formula, space group, system, functional, thermopower at 300 K for hole doping of 10¹⁸ cm⁻³ within the constant scattering time approximation [uV/K], inertial effective mass at 300 K for hole doping of 10¹⁸ cm⁻³ [mₑ], "p-type Fermi surface complexity factor Nv*K* (10¹⁸ cm⁻³, 300 K)", peak thermoelectric power factor (PF) for holes at 300 K with a constant relaxation time of 10 fs [μW/(cm K²)], doping-optimized p-type power factor along the most favorable axis at 300 K for a 10 fs scattering time [μW/(cm K²)], p-type power factor anisotropy at 300 K (best-axis peak over worst-axis value at the same doping)
PbZrO₄, "P2/c, no. 13", "temperature: 300, bands: hse06, doping: 18", "Boltzmann transport at a constant relaxation time (r2SCAN's bands fitted to HSE06's, with spin-orbit coupling)", 744, 2.22, 5.6, 32.1, 52.5, 3.3